First-principles data

1. BaLa6Al2ThN6 [Amm2]: r²SCAN heat of formation -1.20 eV per atom
2. Sc2Zr7N10 [P63/mmc], face: (0 0 1): r²SCAN minimum surface energy among terminations of the (001) plane 0.33 J m-2, work function Φ of the (001) surface (lowest-energy termination) 5.70 eV